Rb2Ag2SeTe in P-6m2
functional: PBEsol
shear modulus (Hill average): 15.80 GPa
Young's modulus (Hill average): 40.13 GPa
elastic constant C11: 75.00 GPa
elastic constant C12: 37.39 GPa
elastic constant C13: 11.83 GPa
elastic constant C33: 29.58 GPa